DFT results

| formula | symmetry | case | functional | result |
|---|---|---|---|---|
| YTi2Co3 | P4/mmm | - | MACE-MPA-0 (machine-learned potential) | second-order elastic constant C44 34.12 GPa; Hill-averaged Poisson ratio 0.336; polycrystalline longitudinal sound velocity 5.289 km/s; transverse acoustic velocity v_T in polycrystalline form 2.631 km/s; Debye temperature Θ_D from the average sound velocity 356.6 K |
| SnMoS3Se | C2/m | sheet, 1 layer | r²SCAN+rVV10 | average distance from each atom to its closest neighbor 2.470 Å; separation of the outermost nuclei along the surface normal 3.421 Å; unit cell dimension a 3.386 Å; b-axis length 6.461 Å |